Formula; Symmetry; Case; Functional; Ionization energy [eV]
InS; #194; 2D form, 3-layer; HSE06; 6.39
antifluorite Rb2Se; #225; (1 1 1) slab, 9.2 Å thin film; PBE+D3(BJ); 2.95